{"formula": "triclinic C15H10O2", "sg": "P-1", "case": "at p = 1 GPa", "xc": "HSE06+D3(BJ)", "calculated band gap [eV]": 2.4}
{"formula": "rhombohedral KTlMnSnI6", "sg": "R3", "case": "at the lattice parameters of TlAgMnSnI6", "xc": "RS-DDH", "calculated band gap [eV]": 2.2}
{"formula": "monoclinic C6BrI2N3O6", "sg": "C2", "xc": "HSE06+D3(BJ)", "calculated band gap [eV]": 3.1}
{"formula": "rhombohedral HgCd3Zn4Te8", "sg": "R3m", "xc": "DD-r2SCANH", "calculated band gap [eV]": 1.3}
{"formula": "rhombohedral Mg3Hg4Se2Te5", "sg": "R3m", "case": "uniaxial strain ∥ [0001]: +0.8%", "xc": "hybrid DFT (HSE06)", "calculated band gap [eV]": 0.5}
{"formula": "tetragonal ScCu2O4", "sg": "I4_1/a", "xc": "hybrid DFT (HSE06)", "calculated band gap [eV]": 0.0}
{"formula": "BaPb6", "sg": "Cmcm", "xc": "hybrid DFT (HSE06)", "calculated band gap [eV]": 0.0}
{"formula": "orthorhombic Nb3Ru5Ir4", "sg": "Pmmm", "xc": "DFT (r2SCAN)", "calculated band gap [eV]": 0.0}